Computed values

| compound | space group | case | expt. | functional | result |
|---|---|---|---|---|---|
| Hf2MgN2S2 | No. 166 | - | - | rev-vdW-DF2 | density 7.44 g/cm3; energy above the convex hull of competing phases 10 meV/atom |
| HfRaTe3 | No. 62 | - | - | r2SCAN+rVV10 | density 7.46 g/cm3; energy above the convex hull of competing phases 38 meV/atom; crystal binding energy relative to isolated atoms 4.52 eV/atom |
| GaZnCu2Te4 | No. 121 | - | - | r2SCAN+rVV10 | density 6.05 g/cm3; energy above the convex hull of competing phases 13 meV/atom; crystal binding energy relative to isolated atoms 3.17 eV/atom; D(EF) 0.45 per eV per atom |
| cubic perovskite SnBaO3 | - | - | density = 7.24 g/cm³ (cubic, 298 K) | r2SCAN meta-GGA | density 7.16 g/cm3; energy above the convex hull of competing phases -36 meV/atom; crystal binding energy relative to isolated atoms 5.23 eV/atom |
| Pt2PdCuO7 | No. 65 | - | - | r2SCAN+U | density 8.30 g/cm3; energy above the convex hull of competing phases 84 meV/atom |
| Bi4SrSi3O13 | No. 173 | - | - | r2SCAN meta-GGA | density 6.90 g/cm3; energy above the convex hull of competing phases 7 meV/atom; crystal binding energy relative to isolated atoms 5.24 eV/atom |
| NbCoSn | F-43m | - | density = 8.54 g/cm³ (MgAgAs type, X-ray density) | r2SCAN meta-GGA | density 8.62 g/cm3; energy above the convex hull of competing phases -157 meV/atom; crystal binding energy relative to isolated atoms 5.11 eV/atom |
| MnNiAl4 | P1 | - | - | r2SCAN meta-GGA | density 4.54 g/cm3; crystal binding energy relative to isolated atoms 4.00 eV/atom; D(EF) 0.259 per eV per atom |
| CuTe2 | No. 164 | - | - | r2SCAN+rVV10 | density 7.59 g/cm3; energy above the convex hull of competing phases 31 meV/atom; crystal binding energy relative to isolated atoms 3.06 eV/atom; D(EF) 0.50 per eV per atom |
| Ba2Au2Sn15 | C2/m | - | - | r2SCAN meta-GGA | density 6.03 g/cm3; crystal binding energy relative to isolated atoms 3.36 eV/atom; D(EF) 0.231 per eV per atom |
| Cd | Fm-3m | - | Cd (P63/mmc): cohesive energy = 27 kcal/mol, or 1.17 eV per atom (298 K); Cd (distorted hexagonal, P63/mmc): density = 8.65 g/cm³ | r2SCAN meta-GGA | density 8.61 g/cm3; crystal binding energy relative to isolated atoms 1.05 eV/atom; D(EF) 0.323 per eV per atom |
| Mo3LiN4 | No. 160 | - | - | r2SCAN meta-GGA | density 7.46 g/cm3; energy above the convex hull of competing phases 57 meV/atom; crystal binding energy relative to isolated atoms 5.37 eV/atom; D(EF) 0.36 per eV per atom |
| Cs3Rh2Cl9 | P63/mmc | - | - | r2SCAN+rVV10 | density 3.93 g/cm3; energy above the convex hull of competing phases -42 meV/atom; crystal binding energy relative to isolated atoms 3.46 eV/atom |
| ZnRu4Si3 | No. 166 | - | - | r2SCAN meta-GGA | density 9.19 g/cm3; energy above the convex hull of competing phases -16 meV/atom; crystal binding energy relative to isolated atoms 5.65 eV/atom; D(EF) 0.36 per eV per atom |
| GaGe2As | No. 160 | - | - | r2SCAN meta-GGA | density 5.26 g/cm3; energy above the convex hull of competing phases 38 meV/atom; crystal binding energy relative to isolated atoms 3.56 eV/atom |
| CdKBSe3 | No. 9 | - | - | r2SCAN+rVV10 | density 4.27 g/cm3; energy above the convex hull of competing phases 61 meV/atom; crystal binding energy relative to isolated atoms 3.45 eV/atom |
| MgCaBaTe3 | No. 62 | - | - | r2SCAN meta-GGA | density 4.61 g/cm3; energy above the convex hull of competing phases 57 meV/atom; crystal binding energy relative to isolated atoms 3.75 eV/atom |
| FrPbAt3 | R-3c | - | - | r2SCAN+rVV10 | density 6.79 g/cm3; energy above the convex hull of competing phases 41 meV/atom |
| InZnCdSbTe2 | No. 31 | - | - | r2SCAN+rVV10 | density 5.72 g/cm3; energy above the convex hull of competing phases 17 meV/atom; crystal binding energy relative to isolated atoms 2.64 eV/atom |
| RuLuSi3 | No. 10 | - | - | r2SCAN meta-GGA | density 7.08 g/cm3; energy above the convex hull of competing phases 87 meV/atom; crystal binding energy relative to isolated atoms 5.52 eV/atom; D(EF) 0.32 per eV per atom |
| Ge2Sb2Te3 | R-3m | - | - | r2SCAN+rVV10 | density 6.47 g/cm3; energy above the convex hull of competing phases 89 meV/atom; crystal binding energy relative to isolated atoms 3.01 eV/atom; D(EF) 0.62 per eV per atom |
| AuLi | No. 225 | spin-paired calculation | - | HSE06 hybrid DFT | density 9.40 g/cm3 |
| TaLu2Ca2N5 | No. 5 | - | - | r2SCAN meta-GGA | density 8.49 g/cm3; energy above the convex hull of competing phases 44 meV/atom; crystal binding energy relative to isolated atoms 6.14 eV/atom |
| Ni2SbAs | Pmmn | - | - | r2SCAN meta-GGA | density 8.36 g/cm3; energy above the convex hull of competing phases 16 meV/atom; crystal binding energy relative to isolated atoms 3.94 eV/atom; D(EF) 0.45 per eV per atom |